First-principles data

Ti3In, (001) slab, ~10 Å thick ({10-10} of the parent hexagonal lattice) by MS1 → density of states within about 0.2 eV of the Fermi level 0.989 states/eV per atom
CdSnO3 (11-20) surface (R3c), 11.1 Å slab by GAM → electron affinity 5.46 eV
TaNb12Sb3 (Pmmm) by HSE06 hybrid DFT (remark: doubtful: the average over energy may be far from the value at the Fermi level itself, and can even change the other way) → density of states within about 0.4 eV of the Fermi level 0.537 states/eV per atom
BaVS3 (110) surface (C222_1), 17.2 Å slab by PBEsol+DMFT → calculated band gap 0.00 eV
ThPtAl (P31m), neutral platinum vacancy (VPt) (9-fold site), 54-atom cell, chemical potentials of the pure elements by PET-OMat-S (machine-learned potential) → formation energy 3.27 eV
V3Ag2 (I4/mmm) by MACE-MPA-0 (machine-learned potential) (remark: doubtful: it relaxed to a cell whose proportions differ from the given one's by over 8%) → bulk modulus 109 GPa
V2Pd5 (C2/c), (100) surface, 12.1 Å film by HISS → magnetic moment 0.83 μB per atom
thortveitite-type In2Si2O7, iron substituting for silicon (FeSi), 1 in every 8 substituted by GGA-PBEsol → net spin moment of the cell 4 μB, largest spin moment on one atom 2.815 μB
Y2CoAl (110) surface (P4/mmm), 9.6 Å slab by r2SCAN meta-GGA → surface energy 1.33 J/m²
BaInP (Pnma) by GGA-PBEsol → formation energy -0.79 eV per atom
Ga2AlP3 (010) surface (Cc), 5.8 Å slab by GW (G₀W₀@PBEsol) → calculated band gap 1.66 eV
FeCo5 (P4/mmm), (110) surface, 10.4 Å film by EAM (force field) → surface energy 2.01 J/m²